Calculated properties

We ran r²SCAN+rVV10 on PbHgF<sub>4</sub> (I4<sub>1</sub>/amd) and found that its bulk modulus is 94 GPa.